EAM (force field) gives intermetallic Ta$_2$Co [I4/mcm] ((110) in-plane biaxial strain of +1%) an energy relative to the unstrained cell of 2.419 meV/atom and a mean in-plane stress, positive in tension of 2.443 GPa.